DFT results

With DD-r2SCAN, we obtain for N on O's site next to N on O's site in α-quartz GeO2 (P3121) (in its lowest form at each charge) (remark: the pair may not be bound; its two charges lie on unlike sites or axes; not checked against measurements) a transition level above valence band (0/-2) of 5.55 eV, a pressure coefficient of the transition level's height above the valence band (0/-2) of 73 meV/GPa and a pressure coefficient of the transition level's depth below the conduction band (0/-2) of -26 meV/GPa.

Calculations on Si on Ti's site in a stack of amorphous HfO2 between TiN(001) electrodes (in the electrode's outer plane at interface 1, at a site bonded to 5 N + 1 O, 8.6×10¹³ per cm²) with r2SCAN (remark: one site in one model; not checked against measurements) yield a formation energy at the electrode's Fermi level (against Si and hcp Ti) of 3.81 eV.

Calculations on an O atom (bonded to 1 In and 4 Zn; 2.77 Å from the defect) at an O vacancy holding one H (charge -1; as H on metal; the missing O was bonded to 1 In and 3 Zn; nearest metals Zn at 1.9 Å, Zn at 2.0 Å, Zn at 2.1 Å, In at 2.2 Å and Zn at 3.1 Å) in amorphous In-Zn mixed oxide with a molar In-to-Zn ratio of 1:3 with r2SCAN (remark: not checked against measurements; a learned potential made the glass; it may ionize in a larger cell; metals trap two of the electrons, and in HSE06 such forms are almost never as stable as charge +1; without the cell's charged background, about 0.2 eV higher per unit of positive charge; with the core hole its sign may differ) yield an initial-state O 1s binding-energy shift (relative to its element's mean in the defect-free film) of -0.19 eV and an initial-state O 1s binding-energy shift (relative to the same atom without the defect) of -0.05 eV.

With r2SCAN+rVV10, we obtain for the band of the C-C stretch of CH3 bonded to C (mixed with the rock of CH3 bonded to C; the 2nd highest in wavenumber of 3 such; one mode per cell) at the reacting site after the step O-H* + Mo(NtBu)2(NMe2)2 → O-Mo(NtBu)2(NMe2)* + HNMe2 on hydroxylated α-cristobalite SiO2(101) (single silanols, 4.9 OH/nm²) (slab model with a cell area of 1.6 nm²) (remark: such values missed their lab check in r2SCAN+rVV10; the product may have lower forms) a harmonic wavenumber of 922 cm-1 and a harmonic wavenumber with D in place of H of 742 cm-1.

With LAK ΔSCF on r2SCAN geometries, we obtain for an O atom (neighbours Zn at 2.00 Å (which has 4 O), In at 2.03 Å (5 O), In at 2.23 Å (6 O), In at 2.39 Å (6 O); 2.11 Å from the defect) at an O vacancy (charge +2; the missing O was bonded to 4 In; nearest metals In at 1.8 Å, In at 2.4 Å, In at 2.9 Å, In at 3.0 Å and Zn at 3.2 Å) in amorphous In-Zn mixed oxide with a molar In-to-Zn ratio of 5:1 (remark: not checked against measurements; a learned potential made the glass; without the cell's charged background, about 0.2 eV higher per unit of positive charge) a core-level O 1s binding-energy shift (relative to its element's mean in the defect-free film) of 0.30 eV.

Calculations on a Ga atom (neighbours O at 1.82, 1.89 and 1.93 Å; nearest metal Zn at 2.72 Å; 2.33 Å from the defect) with the most spin in its sphere at an O vacancy holding one H (charge 0; as H on metal; the missing O was bonded to 1 In, 2 Ga and 1 Zn; nearest metals Zn at 1.7 Å, Ga at 1.9 Å, Ga at 2.3 Å, In at 2.7 Å and Ga at 3.2 Å) in amorphous In-Ga-Zn oxide (In:Ga:Zn = 1:3:6) with LAK on r2SCAN geometries (remark: a learned potential made the glass; it may ionize in a larger cell; this form is never the stable one in HSE06) yield a net s spin on the atom (in its PAW sphere) of 0.115 electrons, a net p spin on the atom (in its PAW sphere) of 0.093 electrons and a net d spin on the atom (in its PAW sphere) of 0.012 electrons.

With PBE0-D3(BJ) on r2SCAN+rVV10 geometries, we obtain for the reaction Si-Si + HCl → Si-Cl + H-Si of one molecule with one Si-Si bond in Si52N56H16 model of Si-rich a-SiN:H with 13% hydrogen content (scissile homonuclear Si–Si bond of 2.43 Å, picked for low TS energy, attacked Si bound to 3 N and 1 Si, leaving Si bound to 1 H, 2 N and 1 Si at angles of 106°, 110° and 117° to the bond) (remark: the glass is a bond-switching model) a theoretical gap of the cell at Γ (before the molecule comes) of 3.99 eV and a theoretical gap of the cell at Γ (with the molecule beside it, before it reacts) of 3.97 eV.

With rev-vdW-DF2, we obtain for the reaction AlH(acac)* → Al(acac)* + H* on Al-terminated Ni2Al3(10-11) (acac: acetylacetonate) (remark: this method puts whole depositions too far uphill) a reaction energy (each species adsorbed separately) of 0.29 eV.